crystal	system	functional	result
gaseous Y(tBu)Cl2	-	PBE0-D3(BJ)	Y-C bond distance, center to ligand 2.288 Å; Y-Cl bond distance, center to ligand 2.463 Å; IAO atomic charge at the Y center 1.25 e; Bader partial charge on the Y centre 2.05 e
gaseous Y(tBu)Cl2⁺	doublet, cation of: (tert-butyl)dichloroyttrium	ωB97X-D3(BJ)	Y(center)–C(ligand) distance 2.497 Å; Y(center)–Cl(ligand) distance 2.385 Å; minimum bond angle θ(C–Y–Cl) 108 degrees; largest ∠C–Y–Cl 120 degrees; Cl–Y–Cl valence angle 124 degrees
gaseous YEtCl2	-	PBE0-D3(BJ)	Y-C bond distance, center to ligand 2.285 Å; Y-Cl bond distance, center to ligand 2.459 Å; IAO atomic charge at the Y center 1.28 e; Bader partial charge on the Y centre 2.06 e
gaseous Y(iBu)Cl2	-	PBE0-D3(BJ)	Y-C bond distance, center to ligand 2.286 Å; Y-Cl bond distance, center to ligand 2.466 Å; IAO atomic charge at the Y center 1.25 e; Bader partial charge on the Y centre 2.07 e
gaseous YMeCl2	name: dichloro(methyl)yttrium	ωB97X-D3(BJ)	Y-C internuclear distance 2.316 Å; Y(center)–Cl(ligand) distance 2.454 Å; angle C-Y-Cl 116 degrees; Cl–Y–Cl valence angle 128 degrees